DFT results

At the r2SCAN level, dissolved Mn in hexagonal zirconium (Zr) (P6₃/mmc) (remark: this method missed its lab check on differences between solutes) shows an activation energy for vacancy-mediated diffusion at equilibrium, referenced to the most stable site of 3.27 eV. According to RPBE on r²SCAN geometries, dissolved Cd in cubic molybdenum (Mo) (Im3̄m) (remark: the same calculation in r2SCAN missed its lab check on differences between solutes) has an activation energy for vacancy-mediated diffusion at equilibrium, referenced to the most stable site of 3.60 eV. According to r2SCAN, dissolved Ti in cubic aluminum (Al) (Fm3̄m) (remark: this method missed its lab check on differences between solutes) has an activation energy for vacancy-mediated diffusion at equilibrium, referenced to the most stable site of 2.35 eV. At the optB86b-vdW on r²SCAN geometries level, dissolved Bi in cubic rhodium metal (Rh) (Fm3̄m) (remark: the same calculation in r2SCAN missed its lab check on differences between solutes) shows an activation energy for vacancy-mediated diffusion at equilibrium, referenced to the most stable site of 3.35 eV. According to PBEsol on r²SCAN geometries, dissolved Os in W (Im-3m) (remark: the same calculation in r2SCAN missed its lab check on differences between solutes) has an activation energy for vacancy-mediated diffusion at equilibrium, referenced to the most stable site of 4.55 eV. According to PBEsol on r²SCAN geometries, dissolved Ga in Hf (P63/mmc) (remark: the same calculation in r2SCAN missed its lab check on differences between solutes) has an activation energy for vacancy-mediated diffusion at equilibrium, referenced to the most stable site of 3.14 eV.